DFT results

crystal  symmetry  case  functional  remark  Bader charge [e]  shortest N-Ta distance [Å]
TaN  P-62m, #189  (10-10)-oriented surface, ε-phase structure, 18.0 Å slab, with a stepped cut in a cell of 2.91 × 10.40 Å, on one of the slab's two faces, for the N atom 0.46 Å below the outermost atom  r2SCAN meta-GGA  r2SCAN probably overstates the clean faces' magnetism; may depend on the slab's thickness  -1.57  1.955